At the r²SCAN level, YbLiSe₂ (P6₃/mmc) shows a calculated energy gap including spin-orbit interaction of 0.00 eV.
At the r²SCAN level, NbPd2Pt (I4/mmm) shows a calculated energy gap including spin-orbit interaction of 0.00 eV.
According to r²SCAN, Zn₄Cu₂Hf (I4/mmm) has a calculated energy gap including spin-orbit interaction of 0.00 eV.
At the HSE level, Mg₂SrBa₃Te₂O₁₂ (R3m) shows a calculated energy gap including spin-orbit interaction of 4.05 eV.
According to r2SCAN+rVV10, BiAgBa (P6̄m2) has a calculated energy gap including spin-orbit interaction of 0.00 eV.
According to r²SCAN, W₅VNb₆ (Immm) has a calculated energy gap including spin-orbit interaction of 0.00 eV.
According to HSE, BiSnBa₂As (P2₁/m) has a calculated energy gap including spin-orbit interaction of 0.00 eV.
At the r²SCAN level, VRu2Ir (P1) shows a calculated energy gap including spin-orbit interaction of 0.00 eV.
According to HSE, Ag₂GeSbS₄ (Pmn2₁) has a calculated energy gap including spin-orbit interaction of 0.00 eV.
At the HSE level, Ba3Ga2Sb4 (C2/m) shows a calculated energy gap including spin-orbit interaction of 0.00 eV.
According to r²SCAN, SnGaAg₂Ba (P4/nmm) has a calculated energy gap including spin-orbit interaction of 0.00 eV.
At the r²SCAN level, Sr3Ir2Ge4 (C2/m) shows a calculated energy gap including spin-orbit interaction of 0.00 eV.
According to r²SCAN, Pb₄Gd₃Li₄ (Immm) has a calculated energy gap including spin-orbit interaction of 0.00 eV.
At the r2SCAN+rVV10 level, V₄CuTe₈ (F4̄3m) shows a calculated energy gap including spin-orbit interaction of 0.00 eV.
According to HSE, YTe₂S (Cmcm) has a calculated energy gap including spin-orbit interaction of 0.00 eV.
According to HSE, YLaTe₂ (R3m) has a calculated energy gap including spin-orbit interaction of 0.00 eV.
At the HSE level, Sn₄TeSe₃ (Pm) shows a calculated energy gap including spin-orbit interaction of 0.00 eV.
According to HSE, CoTaTe5 (Cmcm) has a calculated energy gap including spin-orbit interaction of 0.00 eV.
In experiments on PdSbTe (cobaltite type), the band gap is 0 eV (a metal, no gap). According to HSE, PdSbTe (P21/c) has a calculated energy gap including spin-orbit interaction of 0.00 eV.
At the r²SCAN level, Al₂Zn₅Au₅ (R3̄m) shows a calculated energy gap including spin-orbit interaction of 0.00 eV.
At the r²SCAN level, OsPtCsO₆ (Imma) shows a calculated energy gap including spin-orbit interaction of 0.00 eV.
According to r²SCAN, ZnAu₂MgSr₂ (Ibam) has a calculated energy gap including spin-orbit interaction of 0.00 eV.
According to HSE, SnPdP (P2₁/c) has a calculated energy gap including spin-orbit interaction of 0.00 eV.
According to r²SCAN, Sc4AlSnN2 (P-6m2) has a calculated energy gap including spin-orbit interaction of 0.00 eV.